| Formula | Space group | System | Method | Remark | Result |
|---|---|---|---|---|---|
| In3P2Sb | Imm2, orthorhombic | - | PBE+D3(BJ) | - | Θ_D (elastic) 246.9 K |
| Sr3PbF8 | C2/m, monoclinic | - | PET-MAD-S 1.6 (machine-learned potential) | - | V/N 16.5 Å³/atom |
| YGa2Al3N6 | P3m1 | +1% biaxial strain in the (11-20) plane | PET-OMAD-S (machine-learned potential) | - | strain-induced change in total energy 2.373 meV per atom; average in-plane normal stress (+ tensile, − compressive) 3.231 GPa |
| Al3Ga5N8 | Cm, monoclinic | (001) plane strained biaxially by +2.4% | GGA-PBE | - | longest N–neighbour distance in the first coordination sphere 2.011 Å; strain component in the direction normal to (001) -1.116 % |
| Si6GeC5 | P31m | +2% biaxial strain in the (0001) plane | GGA-PBE | - | orientationally averaged effective hole mass (harmonic average) 0.517 m_e; average in-plane normal stress (+ tensile, − compressive) 8.501 GPa |
| Al4PAs3 | Pmm2, orthorhombic | - | PET-MAD-S 1.6+D3(BJ) (machine-learned potential) | - | Hill shear modulus 42.04 GPa; modulus of elasticity (Hill average) 105.7 GPa; ν_H 0.257; calculated Vickers hardness (empirical relation) 6.348 GPa; polycrystalline longitudinal elastic wave velocity v_l 6.119 km s⁻¹; transverse wave speed c_T in a polycrystalline solid 3.499 km s⁻¹ |
| Nb2Ta3N5 | Amm2, orthorhombic | (001) plane strained biaxially by -0.5% | PET-OMAD-S (machine-learned potential) | - | strain-induced change in total energy 1.229 meV per atom; average in-plane normal stress (+ tensile, − compressive) -3.566 GPa |
| Na2H3CO4F | P21/m, monoclinic | (010) plane strained biaxially by +1% | vdW-DF-cx | doubtful | orientationally averaged effective hole mass (harmonic average) 6.075 m_e |
| AlIn2As2Sb | P3m1, trigonal | - | GGA-PBEsol | without LO-TO splitting | maximum zone-center phonon frequency (no LO-TO splitting) 337 cm-1 |
| Ag7Cr5O12 | C2, monoclinic | - | PBE+U | - | formation energy -1.23 eV per atom |
| Al3Ga2InP6 | Cm, monoclinic | - | SevenNet-l3i5 (machine-learned potential) | - | bulk modulus B 73 GPa |
| In4Se3S | P3m1, trigonal | - | MACE-MPA-0+D3(BJ) (machine-learned potential) | - | elastic constant C44 10.23 GPa; ν_H 0.266 |